We ran r²SCAN on Be₂BN [No. 166] and found that its net magnetic moment μ is 0.00 Bohr magnetons per atom. We ran r2SCAN+rVV10 on Bi₄As₃Te [No. 6] and found that its net magnetic moment μ is 0.00 Bohr magnetons per atom. We ran r²SCAN on Au₂MgGeTe₄ [No. 121] and found that its net magnetic moment μ is 0.00 Bohr magnetons per atom. When HfTa4AlGe2 [I4/mcm] is calculated with r²SCAN, the net magnetic moment μ is 0.00 Bohr magnetons per atom. We ran r2SCANh on Sn₂Li₂TeSe₂ [No. 166] and found that its net magnetic moment μ is 0.00 Bohr magnetons per atom. We ran r2SCAN+U on Fe2CrTi2O8 [Pc] (remark: the magnetic order is undecided) and found that its net magnetic moment μ is 0.23 Bohr magnetons per atom. When Mo₃NaO₈ [No. 38] is calculated with r²SCAN, the net magnetic moment μ is 0.00 Bohr magnetons per atom. When CuNaB₃Se [No. 139] is calculated with r²SCAN, the net magnetic moment μ is 0.00 Bohr magnetons per atom. When CaSnTe2 [Pm] is calculated with r2SCAN+rVV10, the net magnetic moment μ is 0.00 Bohr magnetons per atom. We ran HSE on CuGe3SbSe5 [P3m1] and found that its net magnetic moment μ is 0.00 Bohr magnetons per atom. We ran r²SCAN on Zr₃MgP₄ [No. 221] and found that its net magnetic moment μ is 0.00 Bohr magnetons per atom. We ran r2SCAN+D4 on GeF2 [P212121] and found that its net magnetic moment μ is 0.00 Bohr magnetons per atom.